r2SCAN shifted to the HSE06 gap predicts that Cu₆IrO₈Br (No. 225) has a long-wavelength index of refraction of 2.63, an ε_inf of 6.93, a real part of the complex refractive index at 589 nm of 2.94, a direct absorption edge (α = 1 μm⁻¹) of 2.48 eV, a calculated absorption edge offset above E_g of 0.02 eV and a direct absorption edge (α = 10 μm⁻¹) of 2.88 eV.